Simulation summary

Calculations on Zr8RhPd3 (P4/mmm) with DFT (r2SCAN) yield a resistivity times mean free path along worst axis of 26.2 ×10⁻¹⁶ Ω m².
With DFT (r2SCAN), we obtain for Ga$_4$Sr$_3$Ba$_2$ (P2$_1$/c) a mean Bader charge (Ba) of 1.13 e, a mean Bader charge (Sr) of 1.26 e and a mean Bader charge (Ga) of -1.51 e.
Calculations on Ni$_5$Lu$_3$O$_{12}$ (Ia$\bar{3}$d) with r²SCAN+U yield a quadrupole coupling size (O) of 5.44 MHz and a highest NQR line (O) of 1.53 MHz.
With DFT (r2SCAN), we obtain for Mo$_5$B$_2$P (I4/mcm) a nearest neighbours (B–B) of 2.00 Å, a nearest neighbours (Mo–B) of 2.32 Å and a nearest neighbours (Mo–P) of 2.54 Å.
With DFT (r2SCAN), we obtain for SnAg$_{15}$Mg$_4$ (P4/mmm) a wavelength (dip in reflectance) of 480 nm and a reflectance (dip in reflectance) of 58 %.
With DFT (r2SCAN), we obtain for Ga$_2$Ir$_2$Sr (Fddd) an energy of formation of -0.67 eV per atom.
Calculations on Ti$_5$GaS$_8$ (C2/m) with DFT (r2SCAN) yield a states at the Fermi level per eV per atom of its element (Ga 4s) of 0.016, a states at the Fermi level per eV per atom of its element (Ga 4p) of 0.18, a states at the Fermi level per eV per atom of its element (Ti 3d) of 0.98 and a states at the Fermi level per eV per atom of its element (S 3p) of 0.074.
Calculations on CuPd$_4$Y$_5$ (P4/mmm) with DFT (r2SCAN) yield a mean Bader basin volume (Y) of 15.8 Å³, a mean Bader basin volume (Pd) of 27.4 Å³ and a mean Bader basin volume (Cu) of 24.6 Å³.
With DFT (r2SCAN), we obtain for CaLaCu (Cmcm) an energy of formation of -0.09 eV per atom.
With DFT (r2SCAN), we obtain for RuCeGe$_3$ (Pm$\bar{3}$n) a net moment of 0.00 μB per atom.
With hybrid DFT (HSE06), we obtain for PuBr2Cl4 (C2/m) a calculated band gap of 0.88 eV.
With DFT (r2SCAN), we obtain for InPt$_3$Mg$_2$Ca$_3$ (Amm2) a mean Bader basin volume (Ca) of 13.8 Å³, a mean Bader basin volume (Mg) of 7.7 Å³, a mean Bader basin volume (Pt) of 38.7 Å³ and a mean Bader basin volume (In) of 23.5 Å³.